FrCs3Br4 in Cmmm, orthorhombic, ε_biax = -1.5% in the (010) plane; r2SCAN meta-GGA; distance from Fr to its farthest first-shell neighbor: 3.722 Å; strain along the (010) plane normal: 0.374 %